Calculated properties

When gaseous Mg(NHMe)2 (name: bis(methylamido)magnesium) is calculated with PBE0-D3(BJ)//ωB97X-D3(BJ) (remark: not checked against measurements), the IP_vert is 7.44 eV, the ionization energy (adiabatic) is 7.37 eV, the AEA is 0.41 eV and the anion VDE is 0.93 eV.
We ran PBE0-D3(BJ)//ωB97X-D3(BJ) on gaseous SiH2Et (name: ethyldihydridosilicon) (remark: not checked against measurements) and found that its IP_vert is 8.11 eV, its ionization energy (adiabatic) is 7.10 eV, its electron affinity (vertical) is 0.58 eV and its anion VDE is 1.56 eV.
We ran B2GP-PLYP-D3(BJ)//ωB97X-D3(BJ) on gaseous WF4 (name: tungsten tetrafluoride) (remark: not checked against measurements) and found that its IP_vert is 9.90 eV, its ionization energy (adiabatic) is 8.96 eV, its electron affinity (vertical) is 1.39 eV, its AEA is 1.99 eV and its anion VDE is 2.47 eV.
We ran r2SCAN-D4//ωB97X-D3(BJ) on gaseous InMe2(SiMe3) (name: dimethyl(trimethylsilyl)indium) (remark: not checked against measurements) and found that its IP_vert is 7.73 eV, its ionization energy (adiabatic) is 6.97 eV, its AEA is 0.56 eV and its anion VDE is 1.17 eV.
When gaseous SiH3(NHMe) (name: (methylamino)silane) is calculated with ωB97M-V//ωB97X-D3(BJ) (remark: not checked against measurements), the IP_vert is 9.13 eV and the ionization energy (adiabatic) is 8.63 eV.
When gaseous CF3OCF3 (name: bis(trifluoromethyl) ether) is calculated with B2GP-PLYP-D3(BJ)//ωB97X-D3(BJ), the IP_vert is 14.32 eV and the ionization energy (adiabatic) is 13.02 eV.
When gaseous PtF2 (name: platinum difluoride) is calculated with CCSD(T)//ωB97X-D3(BJ) (remark: not checked against measurements), the IP_vert is 11.61 eV, the ionization energy (adiabatic) is 11.55 eV, the electron affinity (vertical) is 3.00 eV, the AEA is 3.21 eV and the anion VDE is 3.43 eV.
When gaseous CrI (name: chromium monoiodide) is calculated with r2SCAN-D4//ωB97X-D3(BJ) (remark: not checked against measurements; includes a large, rough spin-orbit shift), the IP_vert is 7.89 eV and the ionization energy (adiabatic) is 7.89 eV.
When gaseous C2F6 (name: hexafluoroethane) is calculated with CCSD(T)//ωB97X-D3(BJ), the IP_vert is 14.52 eV and the ionization energy (adiabatic) is 12.66 eV.
When gaseous Al(vinyl)2 (name: divinylaluminium) is calculated with PBE0-D3(BJ)//ωB97X-D3(BJ) (remark: not checked against measurements), the IP_vert is 7.22 eV, the ionization energy (adiabatic) is 6.32 eV, the electron affinity (vertical) is 0.62 eV, the AEA is 1.02 eV and the anion VDE is 1.33 eV.
We ran r2SCAN-D4//ωB97X-D3(BJ) on gaseous ZnMe(OEt) (name: ethoxo(methyl)zinc) (remark: not checked against measurements) and found that its IP_vert is 9.04 eV and its ionization energy (adiabatic) is 8.71 eV.
When gaseous Sn(NMe2)4 (name: tetrakis(dimethylamido)tin (TDMASn)) is calculated with B2GP-PLYP-D3(BJ)//ωB97X-D3(BJ) (remark: not checked against measurements), the IP_vert is 7.44 eV, the ionization energy (adiabatic) is 7.04 eV, the AEA is 0.25 eV and the anion VDE is 1.43 eV.
We ran ωB97M-V//ωB97X-D3(BJ) on gaseous SnCl3(NC4H8) (name: trichloro(pyrrolidino)tin) (remark: not checked against measurements) and found that its IP_vert is 8.90 eV, its electron affinity (vertical) is 0.49 eV, its AEA is 2.00 eV and its anion VDE is 3.37 eV.
We ran CCSD(T)//ωB97X-D3(BJ) on gaseous CuCl(NH2) (name: amidochlorocopper) (remark: not checked against measurements; lacks the spin-orbit correction) and found that its IP_vert is 9.92 eV.
We ran PBE0-D3(BJ)//ωB97X-D3(BJ) on gaseous TiMeCl (name: chloro(methyl)titanium) (remark: not checked against measurements) and found that its IP_vert is 7.58 eV, its ionization energy (adiabatic) is 7.32 eV and its electron affinity (vertical) is 0.74 eV.
When gaseous GeH3Et (name: ethylgermane) is calculated with ωB97M-V//ωB97X-D3(BJ) (remark: not checked against measurements), the IP_vert is 10.51 eV and the ionization energy (adiabatic) is 9.38 eV.
We ran CCSD(T)//ωB97X-D3(BJ) on gaseous Ru(CNMe) (name: (methyl isocyanide)ruthenium) (remark: not checked against measurements) and found that its IP_vert is 6.35 eV, its ionization energy (adiabatic) is 6.24 eV and its electron affinity (vertical) is 0.63 eV.
When gaseous PH2(tBu) (name: (tert-butyl)phosphine) is calculated with PBE0-D3(BJ)//ωB97X-D3(BJ), the IP_vert is 9.05 eV.
We ran ωB97M-V//ωB97X-D3(BJ) on gaseous Zr(vinyl)Cl3 (name: trichloro(vinyl)zirconium) (remark: not checked against measurements) and found that its IP_vert is 10.58 eV, its ionization energy (adiabatic) is 9.41 eV, its electron affinity (vertical) is 0.71 eV, its AEA is 1.37 eV and its anion VDE is 1.79 eV.
When gaseous MnCl2 (name: manganese dichloride) is calculated with ωB97M-V//ωB97X-D3(BJ) (remark: not checked against measurements; spin-contaminated), the IP_vert is 11.05 eV.
We ran PBE0-D3(BJ)//ωB97X-D3(BJ) on gaseous Ti(OMe)2 (name: dimethoxotitanium) (remark: not checked against measurements) and found that its IP_vert is 6.55 eV, its ionization energy (adiabatic) is 6.38 eV, its electron affinity (vertical) is 0.33 eV, its AEA is 0.39 eV and its anion VDE is 0.38 eV.
When gaseous Sn(iPr) (name: isopropyltin) is calculated with PBE0-D3(BJ)//ωB97X-D3(BJ) (remark: not checked against measurements), the IP_vert is 6.64 eV, the ionization energy (adiabatic) is 6.57 eV, the electron affinity (vertical) is 0.96 eV, the AEA is 1.07 eV and the anion VDE is 1.06 eV.
We ran B2GP-PLYP-D3(BJ)//ωB97X-D3(BJ) on gaseous B(SiH3)2 (name: bis(silyl)boron) (remark: not checked against measurements) and found that its IP_vert is 7.52 eV, its ionization energy (adiabatic) is 7.21 eV, its electron affinity (vertical) is 1.13 eV, its AEA is 1.50 eV and its anion VDE is 1.77 eV.
When gaseous CH2OH (name: hydroxymethyl radical) is calculated with r2SCAN-D4//ωB97X-D3(BJ) (remark: not checked against measurements), the IP_vert is 8.24 eV.
We ran PBE0-D3(BJ)//ωB97X-D3(BJ) on gaseous TiF(OH) (name: fluoro(hydroxo)titanium) (remark: not checked against measurements) and found that its IP_vert is 7.51 eV, its ionization energy (adiabatic) is 7.30 eV, its electron affinity (vertical) is 0.54 eV, its AEA is 0.56 eV and its anion VDE is 0.59 eV.
We ran B2GP-PLYP-D3(BJ)//ωB97X-D3(BJ) on gaseous SnCl2(SMe2) (name: dichloro(dimethyl sulfide)tin) (remark: not checked against measurements) and found that its IP_vert is 8.91 eV, its ionization energy (adiabatic) is 8.51 eV, its AEA (anion consists of loosely bound fragments) is 0.99 eV and its vertical photodetachment energy of the anion (loosely associated fragments) is 1.96 eV.
We ran ωB97M-V//ωB97X-D3(BJ) on gaseous AlHPh (name: hydrido(phenyl)aluminium) (remark: not checked against measurements) and found that its IP_vert is 7.17 eV, its ionization energy (adiabatic) is 6.32 eV, its electron affinity (vertical) is 0.84 eV, its AEA is 1.28 eV and its anion VDE is 1.57 eV.
When gaseous ZrFCl (name: chlorofluorozirconium) is calculated with r2SCAN-D4//ωB97X-D3(BJ) (remark: not a one-electron transition, so may not be a spectrum's first strong band), the IP_vert is 7.46 eV.
When gaseous Sb4 (name: tetraantimony) is calculated with B2GP-PLYP-D3(BJ)//ωB97X-D3(BJ) (remark: not checked against measurements), the IP_vert is 8.00 eV, the ionization energy (adiabatic) is 7.60 eV and the AEA is 0.70 eV.
We ran ωB97M-V//ωB97X-D3(BJ) on gaseous 1,3-C4F6 (name: hexafluoro-1,3-butadiene) (remark: unsure, as CCSD(T) disagrees) and found that its IP_vert is 9.90 eV.
When gaseous SnMeCl3 (name: trichloro(methyl)tin) is calculated with ωB97M-V//ωB97X-D3(BJ) (remark: not checked against measurements), the IP_vert is 11.25 eV, the ionization energy (adiabatic) is 10.46 eV, the electron affinity (vertical) is 0.25 eV, the AEA is 1.74 eV and the anion VDE is 3.17 eV.
When gaseous Hf(SH)4 (name: tetrakis(sulfanyl)hafnium) is calculated with r2SCAN-D4//ωB97X-D3(BJ) (remark: not checked against measurements), the IP_vert is 9.23 eV, the ionization energy (adiabatic) is 8.96 eV, the electron affinity (vertical) is 0.64 eV, the AEA is 1.22 eV and the anion VDE is 1.65 eV.